{"compound": "ZrCl4 adsorbed on AlN(0001) with 3/4 ML F (three F per four top Al atoms)", "system": "1.00 intact molecules per nm²", "method": "r²SCAN+rVV10", "remark": "the slab has an unscreened polarization field; a bond of the surface opens", "shortest bond from adsorbate Cl to surface Al [Å]": 2.29, "shortest bond from adsorbate Zr to surface F [Å]": 2.13, "largest change in Zr-Cl bond length on adsorption [Å]": 0.341}
{"compound": "Zr(C2H5)Cp2Cl adsorbed on Al-terminated D023-ZrAl3(110)", "method": "rev-vdW-DF2", "shortest bond from adsorbate Cl to surface Al [Å]": 2.50, "longest Zr-C bond length within the adsorbate [Å]": 2.54, "longest C-C bond length within the adsorbate [Å]": 1.53, "Zr-Cl bond length within the adsorbate [Å]": 2.53}